Cu3Au-type PtCu3, +2.4% biaxial strain parallel to (001); r²SCAN; frequency of the lowest Γ-point optical mode (negative values denote imaginary frequencies): 125.8 cm-1
Cd5SeTe4 (space group R3m, #160), -1% biaxial strain parallel to (0001); r²SCAN; average volume per atom: 33.5 Å^3/atom
Ba2CaSb2 (space group P-3m1, #164); HSE; calculated energy band gap: 0.67 eV
ZnCd3SSe2Te (space group P1); TPSSh; calculated energy band gap: 1.53 eV
Mg2Pt3As (space group R-3m, #166); GGA-PBEsol; B_0: 154 GPa
MgMoS4 (space group P2/c, #13); r²SCAN; average volume per atom: 20.4 Å^3/atom
Ag2CuGeS4 (space group I-4), on the lattice of Ag2CuSiS4; LDA; density of states within about 0.2 eV of the Fermi energy: 0.631 states/eV per atom
Ga3AlP4 (space group P-43m); SevenNet-0+D3(BJ) (machine-learned potential); average volume per atom: 20.2 Å^3/atom